Calculated properties

[r²SCAN] monoclinic WGa in C2/m: volume = 18.1 Å³ per atom